ordered Hf0.75Ti0.25S1.25Se0.75 (space group Cm, No. 8), free-standing 2D crystal, N = 2 layers | mBEEF | ionization energy: 6.43 eV
Cd5ZnTe6 (space group P31m), (10-10) surface, 20.4 Å film | r2SCAN meta-GGA | ionization energy: 5.48 eV
Cs2PdH4 (space group P4_2/mnm, No. 136), (100) surface plane, film 15.3 angstroms in thickness | DFT (PBEsol) | ionization energy: 4.24 eV
RbKCdO2 (space group I4mm), (110) surface, 5.6 Å film | HSE06 hybrid DFT | ionization energy: 4.68 eV
Hf4SnSe9Te (space group Cm), sheet, 1 layer | HSE06+D3 | ionization energy: 5.81 eV
Ga2Al2NP3 (space group P3m1), (11-20) surface, 9.2 Å film | DFT (PBEsol) | ionization energy: 5.39 eV
orthorhombic plumbous chloride, (110) surface plane, film 3.6 angstroms in thickness | HSEsol | ionization energy: 7.24 eV
Na3LaCl6 (space group R-3, No. 148), (10-10) surface plane, film 8.1 angstroms in thickness | r2SCAN meta-GGA | ionization energy: 7.21 eV
molybdenum(IV) oxide (space group Fm-3m, No. 225), (110) surface plane, film 8.7 angstroms in thickness | HSE06 hybrid DFT | ionization energy: 4.88 eV
TlHF2 (space group I4/mcm), (100) surface, 8.8 Å film | r2SCAN meta-GGA | ionization energy: 7.03 eV
Ga6P5Sb (space group Cm, No. 8), (010) surface plane, film 17.6 angstroms in thickness | mBEEF | ionization energy: 5.11 eV
Sr2ScBiO6 (space group P21/c), (010) surface, 8.7 Å film | r2SCAN meta-GGA | ionization energy: 6.14 eV